Within r2SCAN+rVV10//rev-vdW-DF2, the reaction (CH3)2NNH2* → N(CH3)2* + NH2* on Ru(0001) precovered with 1.3 dmpd per nm² (1.59 nm² cell, dmpd: 2,4-dimethylpentadienyl) (remark: the same calculation in rev-vdW-DF2 missed its lab check on clean surfaces' barriers; any barrier to entering the layer is left out) is found to have an energy of the transition state relative to the gas-phase reactant of -1.23 eV. MoF₆(a) → MoF₅(a) + F(a) on the Mo(110) surface with a preadsorbed oxygen density of 10.7 atoms/nm² (1.12 nm² cell) was studied in RPBE//rev-vdW-DF2 (remark: the layer has a lower arrangement that the search missed; the layer rearranges into a higher form than its reference, and a lower one may exist; any barrier to entering the layer is left out), where its energy of the transition state relative to the gas-phase reactant equals 0.20 eV. Within optB88-vdW//rev-vdW-DF2, Rh(acac)(CO)₂(a) → Rh(CH₃C(O)CHC(CH₂)O)(CO)₂(a) + H(a) over Rh(211) with 7.9 nm⁻² of preadsorbed O (1.78 nm² cell, acac: acetylacetonate) (remark: the same calculation in rev-vdW-DF2 missed its lab check on clean surfaces' barriers; the layer rearranges into a higher form than its reference, and a lower one may exist) is found to have an energy of the transition state relative to the gas-phase reactant of -0.63 eV. Within optB88-vdW//rev-vdW-DF2, the reaction H2O2* → 2 OH* on Ir(111) precovered with 1.9 hfac per nm² (1.61 nm² cell, hfac: hexafluoroacetylacetonate) (remark: the same calculation in rev-vdW-DF2 missed its lab check on clean surfaces' barriers; the saddle has no imaginary mode on a rigid slab; any barrier to entering the layer is left out; the saddle is mainly another motion than the bond's breaking) is found to have an energy of the transition state relative to the gas-phase reactant of -0.91 eV. Within optB88-vdW//rev-vdW-DF2, Al(CH₃)₃(ads) → Al(CH₃)₂(ads) + CH₃(ads) on RuAl(100) (Al termination, F precoverage 14.9 nm⁻²) (1.07 nm² cell) (remark: the same calculation in rev-vdW-DF2 missed its lab check on clean surfaces' barriers; the surface itself rearranges; any barrier to entering the layer is left out) is found to have an energy of the transition state relative to the gas-phase reactant of -0.47 eV.